## MgRh2Zn (Fm-3m), on the lattice of MgRh2Si
PBEsol results
resistivity at 300 K: 5.6 μΩ cm

## orthorhombic Ca2Zn3 (Immm, No. 71)
r2SCAN results
resistivity at 300 K: 18.7 μΩ cm

## NbW2 (Fd-3m)
PBEsol results
remark: doubtful: two programs disagree under PBEsol
resistivity at 300 K: 94.7 μΩ cm

## tetragonal YPtZnAl2 (I4mm, No. 107)
r2SCAN results
resistivity at 300 K: 18.4 μΩ cm

## Rh3In (Pm-3m)
PBEsol results
resistivity at 300 K: 24.7 μΩ cm

## monoclinic NbV2N (C2/m, No. 12)
r2SCAN results
resistivity at 300 K: 24.3 μΩ cm

## Nb4VC2N3 (P-6m2)
r2SCAN results
resistivity at 300 K: 51.1 μΩ cm

## Pd (Fm-3m), +0.8% biaxial strain in the (110) plane
r2SCAN results
resistivity at 300 K: 9.8 μΩ cm
measured: unstrained Pd (Fm-3m): resistivity 10.7 μΩ cm (291 K, conductivity)

## tetragonal Y2Sc2CSb2 (I4/mmm, No. 139)
r2SCAN results
resistivity at 300 K: 80.6 μΩ cm

## Ca2Pt3Si (R-3m)
r2SCAN results
resistivity at 300 K: 22.4 μΩ cm

## tetragonal TaTiSi2As2 (P4mm, No. 99), on the lattice of TaVSi2As2
PBEsol results
resistivity at 300 K: 20.1 μΩ cm

## Ca2PdRh (Fm-3m)
r2SCAN results
resistivity at 300 K: 4.5 μΩ cm